DFT results

| Compound | Symmetry | Theory | Result |
|---|---|---|---|
| NbO$_4$V | No. 51 | r2SCAN+D3(BJ) | mean atomic volume 17.8 Å3/atom |
| BaO$_8$P$_2$Th | No. 15 | LC-ωPBE | calculated maximum bandgap in the neighbourhood of the Fermi energy 13.39 eV; calculated gap between the highest occupied and lowest unoccupied levels 13.39 eV |